Computed values

The reaction O-H* + MoCl5 → O-MoCl4* + HCl at a full inhibitor layer of pinacolborane (bound by HBpin + H* → BC6H12O2* + H2; 2.8 per nm²) on amorphous SiO2 with 4.1 OH per nm² (1.45 nm² cell) was studied in rev-vdW-DF2//r²SCAN+rVV10 (remark: not checked against measurements; one patch of a glass that a learned potential made; the reference layer relaxed to a lower form; the slab has a lower form), where its ΔETS (vs. separated reactants) equals 1.98 eV, its activation energy from the adsorbed state equals 2.56 eV, its TS energy on the inhibited surface relative to that on the uninhibited surface, each at its best site equals 2.29 eV, its ΔE_rxn (separated reactants → adsorbed products) equals 1.75 eV and its ΔE, separated reactants → separated products equals 1.84 eV.